Calculated properties

rev-vdW-DF2 predicts that the reaction CCHC* → CHC* + C* on Ir(211) precovered with 5.5 O per nm² (1.09 nm² cell) has a breaking C–C bond length in the transition state of 2.27 Å, a magnitude of the imaginary vibrational wavenumber at the saddle point, slab kept rigid of 160 cm-1, a total net Bader charge of the adsorbed species in the TS geometry of -0.69 e and a ZPE correction to the forward barrier of -0.05 eV.
rev-vdW-DF2 gives the reaction CHC* → CH* + C* on Sc/Si-terminated ScSi(010) (axes c < a < b) a breaking C–C bond length in the transition state of 2.33 Å, a magnitude of the imaginary vibrational wavenumber at the saddle point, slab kept rigid of 300 cm-1, a total net Bader charge of the adsorbed species in the TS geometry of -3.06 e and a ZPE correction to the forward barrier of -0.07 eV.